Calculated properties

When an O atom (neighbours Ga at 1.82 Å (which has 3 O), Ga at 1.84 Å (4 O), In at 2.27 Å (5 O); 3.22 Å from the defect) at an O vacancy (charge +1; the missing O was bonded to 1 In, 2 Ga and 1 Zn; nearest metals Ga at 1.9 Å, Ga at 2.1 Å, In at 2.3 Å, Zn at 2.5 Å and Ga at 2.9 Å) in low-density amorphous InGaZnO4 (4.75 g/cm³) is calculated with LAK on r²SCAN geometries (remark: a learned potential made the glass; this form is never the stable one in HSE06), the s contribution to the local spin moment in the PAW sphere is 0.007 electrons and the p component of the local spin magnetization in the PAW sphere is 0.058 electrons.